Computed values

[vdW-DF-C09] LaYAuSi3 (Fmmm): DOS within ~0.4 eV of E_F = 0.349 states/eV per atom
[r2SCAN] BaRhIrSn2 (I-4m2), (100) surface, 6.7 Å film: surface energy γ = 1.07 J m⁻²
[MS-B86bl] Zr6CoSn2 (P-62m), neutral Co-on-Sn antisite, 27-atom cell, from the pure elements (remark: doubtful: it includes the strain energy of another functional's geometry): formation enthalpy = 2.02 eV
[HSE06] SiBi3S6 (Cmc21), gallium at the silicon position (GaSi), on 1 of 4 sublattice sites: DOS within ~0.4 eV of E_F = 0.270 states/eV per atom
[HSE06] La2YIn3Te6 (C2/m), neutral tellurium on the indium site (TeIn) (site 1 of 2), 36-atom host supercell: calculated largest energy gap near the Fermi level = 0.600 eV, calculated HOMO-LUMO energy gap ΔE_HL = 0.000 eV
[HSE06] RbK2TeH (P4/mmm): formation enthalpy = -0.76 eV atom⁻¹
[r2SCAN] CaYRh4Ge4 (Cmmm), iridium at the rhodium position (IrRh), on 1 of 12 sublattice sites: substitution energy = 0.28 eV
[vdW-DF2] BaSr3Cu2 (C2/m): DOS within ~0.4 eV of E_F = 0.904 states/eV per atom
[BEEF-vdW] Sr2CuO2ClI (100) (I4mm), 5.9 Å thick layer: DOS within ~0.2 eV of E_F = 0.498 states/eV per atom
[PBEsol] MoRuCoAl9 (P1), neutral Mo-on-Al antisite (site 3 of 5), 36-atom cell, from the pure elements: formation enthalpy = 0.42 eV
[r²SCAN+rVV10] NiRhF6 (10-10) (R-3), 4.3 Å thick layer (remark: doubtful: it includes the strain energy of another functional's geometry): surface energy γ = 0.94 J m⁻²
[HSE06+D3(BJ)] HfTaTeSSe2 (C2/m): DOS within ~0.4 eV of E_F = 0.282 states/eV per atom
[MS-PBEl] TaRe3S4Te4 (R3m), In substituting for Ta, 1 in 4: DOS within ~0.4 eV of E_F = 0.379 states/eV per atom
[r2SCAN] InGaAl2O6 (R3m): length of lattice vector a = 3.156 Å, c-axis length = 35.80 Å
[optB88-vdW] La3Ru2Cu4 (001) (C2/m), 8.0 Å thick layer: surface energy γ = 1.12 J m⁻²
[r2SCAN] Hf2Mo2C3Si (P3m1), phosphorus at the carbon position (PC) (site 1 of 6), P doping level: 5.56%: DOS within ~0.4 eV of E_F = 0.375 states/eV per atom
[r2SCAN] MgScCu4 (F-43m): DOS within ~0.4 eV of E_F = 0.479 states/eV per atom
[HISS+SOC] KInTe2 (100) (I4/mcm), 8.6 Å thick layer: calculated energy band gap = 2.46 eV
[PBEsol] HfZr2SiC4 (11-20) (P3m1), 8.6 Å thick layer: surface energy γ = 1.57 J m⁻²
[AM05] Ba2LaRuO6 (P-1), lutetium at the barium position (LuBa), on 1 of 6 sublattice sites (remark: not the ground state; doubtful: differences from other cells or methods may come from unequal k-meshes, smearings or other settings): largest atomic spin magnetic moment = 1.713 μ_B
[rev-vdW-DF2] Ge2SSe (P21/c): conduction-band effective mass = 0.26 m0
[PET-OMAD-S (machine-learned potential)] Ca2Cd2P3 (C2/m): cell volume per atom = 21.5 Å³ per atom
[HSE06] YPd9In2 (P4/mmm), neutral oxygen at an interstitial site (O_i), 24-atom host supercell: DOS within ~0.4 eV of E_F = 0.374 states/eV per atom
[r2SCAN] tetragonal scheelite LuNbO4 (001), 10.7 Å thick layer: surface energy γ = 1.03 J m⁻²